Computed values

crystal & symmetry & expt. & theory & result \\
\hline
cubic Mg$_{3}$ZnO$_{4}$ & Pm$\bar{3}$m & - & r2SCAN & ion-clamped dielectric constant 3.43; ionic part of the relative permittivity 8.91; refractive index 1.85; birefringence 0.000; normal-incidence reflectance below the band gap 0.089; high-frequency polarizability α$_{∞}$ 8.05 Å³ per formula unit \\
monoclinic AgGaTeSe & Cc & - & r²SCAN and r²SCAN+rVV10 & ion-clamped dielectric constant 8.90; ionic part of the relative permittivity 2.49; refractive index 2.98; birefringence 0.030; normal-incidence reflectance below the band gap 0.248; high-frequency polarizability α$_{∞}$ 18.8 Å³ per formula unit \\
K2AgAs & Cmcm & - & HSE06 & ion-clamped dielectric constant 6.02; refractive index 2.45; birefringence 0.501; normal-incidence reflectance below the band gap 0.177; high-frequency polarizability α$_{∞}$ 17.3 Å³ per formula unit \\
tetragonal CaMg$_{2}$MnS$_{4}$ & I4/mmm & - & r²SCAN and HSE06 & ion-clamped dielectric constant 5.32; ionic part of the relative permittivity 17.4; refractive index 2.31; birefringence 0.022; normal-incidence reflectance below the band gap 0.156; high-frequency polarizability α$_{∞}$ 21.5 Å³ per formula unit \\
monoclinic TiV$_{3}$O$_{9}$ & Cc & - & HSE06 & ion-clamped dielectric constant 4.65; refractive index 2.16; birefringence 0.072; normal-incidence reflectance below the band gap 0.134; high-frequency polarizability α$_{∞}$ 26.3 Å³ per formula unit \\
triclinic Na$_{4}$GeO$_{4}$ & P$\bar{1}$ & - & r2SCAN & ion-clamped dielectric constant 2.56; ionic part of the relative permittivity 3.74; refractive index 1.60; birefringence 0.009; normal-incidence reflectance below the band gap 0.053; high-frequency polarizability α$_{∞}$ 9.87 Å³ per formula unit \\
orthorhombic La$_{2}$Zn$_{2}$O$_{5}$ & Pnma & - & HSE06 & ion-clamped dielectric constant 4.12; refractive index 2.03; birefringence 0.026; normal-incidence reflectance below the band gap 0.115; high-frequency polarizability α$_{∞}$ 15.2 Å³ per formula unit \\
hexagonal KZnBe$_{3}$F$_{9}$ & P$\bar{6}$c2 & - & HSE06 & ion-clamped dielectric constant 1.82; refractive index 1.35; birefringence 0.005; normal-incidence reflectance below the band gap 0.022; high-frequency polarizability α$_{∞}$ 9.24 Å³ per formula unit \\
monoclinic Ba$_{2}$VS$_{4}$ & P2$_{1}$/m & - & r²SCAN+U+rVV10 and HSE06 & ion-clamped dielectric constant 5.21; ionic part of the relative permittivity 6.85; refractive index 2.28; birefringence 0.123; normal-incidence reflectance below the band gap 0.153; high-frequency polarizability α$_{∞}$ 26.5 Å³ per formula unit \\
cubic Ga$_{4}$Sb$_{3}$As & P$\bar{4}$3m & GaAs0.25Sb0.75 (alloy): electronic permittivity = 12.1 (film, 77 K, spectral thermal emittance) & r²SCAN and r²SCAN+rVV10 & ion-clamped dielectric constant 15.0; ionic part of the relative permittivity 1.43; refractive index 3.87; birefringence 0.000; normal-incidence reflectance below the band gap 0.347; high-frequency polarizability α$_{∞}$ 42.3 Å³ per formula unit \\
cubic Nd$_{2}$Pt$_{2}$O$_{7}$ & Fd$\bar{3}$m & - & HSE06 & ion-clamped dielectric constant 5.99; refractive index 2.45; birefringence 0.000; normal-incidence reflectance below the band gap 0.176; high-frequency polarizability α$_{∞}$ 21.1 Å³ per formula unit \\
Lu$_{2}$MnSe$_{4}$ spinel & - & - & r²SCAN+rVV10 and PBEsol+U & ion-clamped dielectric constant 7.13; ionic part of the relative permittivity 6.32; refractive index 2.67; birefringence 0.000; normal-incidence reflectance below the band gap 0.207; high-frequency polarizability α$_{∞}$ 29.3 Å³ per formula unit \\
tetragonal AgGaSnSe$_{4}$ & I$\bar{4}$ & - & HSE06 & ion-clamped dielectric constant 7.00; refractive index 2.65; birefringence 0.039; normal-incidence reflectance below the band gap 0.204; high-frequency polarizability α$_{∞}$ 29.5 Å³ per formula unit \\
rhombohedral CaAl$_{2}$As$_{2}$O$_{7}$ & R32 & - & HSE06 & ion-clamped dielectric constant 2.93; refractive index 1.71; birefringence 0.105; normal-incidence reflectance below the band gap 0.069; high-frequency polarizability α$_{∞}$ 16.2 Å³ per formula unit \\
rhombohedral SrPdF$_{6}$ & R$\bar{3}$ & - & r2SCAN & ion-clamped dielectric constant 2.53; ionic part of the relative permittivity 2.91; refractive index 1.59; birefringence 0.023; normal-incidence reflectance below the band gap 0.052; high-frequency polarizability α$_{∞}$ 9.79 Å³ per formula unit \\
monoclinic Pb$_{4}$TiO$_{6}$ & Cc & - & HSE06 & ion-clamped dielectric constant 4.82; refractive index 2.20; birefringence 0.102; normal-incidence reflectance below the band gap 0.140; high-frequency polarizability α$_{∞}$ 28.0 Å³ per formula unit \\
tetragonal LiBa$_{4}$CuO$_{4}$(CO$_{3}$)$_{2}$ & I$\bar{4}$2m & - & HSE06 & ion-clamped dielectric constant 3.44; refractive index 1.86; birefringence 0.077; normal-incidence reflectance below the band gap 0.090; high-frequency polarizability α$_{∞}$ 27.1 Å³ per formula unit \\
orthorhombic Sc$_{4}$O$_{4}$S$_{3}$ & Amm2 & - & HSE06 & ion-clamped dielectric constant 6.30; refractive index 2.51; birefringence 0.640; normal-incidence reflectance below the band gap 0.185; high-frequency polarizability α$_{∞}$ 23.7 Å³ per formula unit \\
tetragonal BeCN$_{2}$ & I$\bar{4}$2d & - & r2SCAN & ion-clamped dielectric constant 3.51; ionic part of the relative permittivity 3.00; refractive index 1.87; birefringence 0.489; normal-incidence reflectance below the band gap 0.092; high-frequency polarizability α$_{∞}$ 4.10 Å³ per formula unit \\
hexagonal LiBeSb & P6$_{3}$mc & - & r2SCAN & ion-clamped dielectric constant 11.7; ionic part of the relative permittivity 5.19; refractive index 3.43; birefringence 0.123; normal-incidence reflectance below the band gap 0.300; high-frequency polarizability α$_{∞}$ 9.47 Å³ per formula unit \\
orthorhombic Sr$_{2}$BiAlTe$_{5}$ & Cmc2$_{1}$ & - & r²SCAN and r²SCAN+rVV10 & ion-clamped dielectric constant 9.23; ionic part of the relative permittivity 14.8; refractive index 3.04; birefringence 0.239; normal-incidence reflectance below the band gap 0.255; high-frequency polarizability α$_{∞}$ 52.8 Å³ per formula unit \\
tetragonal Li$_{6}$Si$_{2}$O$_{7}$ & P$\bar{4}$2$_{1}$m & - & HSE06 & ion-clamped dielectric constant 2.52; refractive index 1.59; birefringence 0.006; normal-incidence reflectance below the band gap 0.051; high-frequency polarizability α$_{∞}$ 11.5 Å³ per formula unit \\
BaSn2Te3 & P-3m1 & - & r²SCAN and r²SCAN+rVV10 & ion-clamped dielectric constant 15.0; ionic part of the relative permittivity 186; refractive index 3.87; birefringence 0.629; normal-incidence reflectance below the band gap 0.347; high-frequency polarizability α$_{∞}$ 42.0 Å³ per formula unit \\
triclinic Li$_{2}$Mg$_{2}$Si$_{4}$O$_{11}$ & P$\bar{1}$ & - & r2SCAN & ion-clamped dielectric constant 2.60; ionic part of the relative permittivity 5.95; refractive index 1.61; birefringence 0.016; normal-incidence reflectance below the band gap 0.055; high-frequency polarizability α$_{∞}$ 16.9 Å³ per formula unit \\